formula; space group; functional; cell volume per atom [Å^3/atom]
Bi₃Rb₅Sr₂; I4/mmm; PET-OMAD-S (machine-learned potential); 46.2
Ti4CN; I-4m2; DFT-PBEsol; 12.7
CdHgTe₂; P-4m2; BLYP; 39.5
KLi3Nb4O12; R3; DFT-PBEsol; 11.4